Simulation summary

Task: estimate the PBEsol on rescaled r2SCAN geometries result for an unsupported 1.1-nm-thick nanosheet with (110) faces, made of intermetallic Os2Al3 [I4/mmm] (5-atomic-layer-thick film).
Answer: density of states at the Fermi level 0.763 states/(eV atom)